{"compound": "ZrO2(-111) (monoclinic, fluorinated surface, 18.0 F/nm²)", "system": "reaction Zr(Me2amd)3* + F* → Zr vacancy + ZrF(Me2amd)3(g) (Me2amd = N,N'-dimethylacetamidinate) at a top Zr atom (originally bonded to 6 F; already out on the surface, 6.4 Å from its lattice site), 1.33 nm² supercell with the surface rebuilt", "method": "RPBE//r²SCAN+rVV10", "remark": "not checked against measurements; the surface has many rebuilt forms, and lower ones may exist; the surface is metastable, as it has a lower form", "etch product desorption energy [eV]": -0.13}
{"compound": "6-coordinate surface site on α-AlF3(01-12)", "system": "reaction Al(CH3CN)* + 3 F* → Al vacancy + AlF3(CH3CN)(g) at a top Al atom (originally bonded to 6 F), 1.92 nm² surface cell", "method": "HSE06-D3(BJ)//r²SCAN+rVV10", "remark": "not checked against measurements; a state may be metastable", "etch product desorption energy [eV]": 5.40}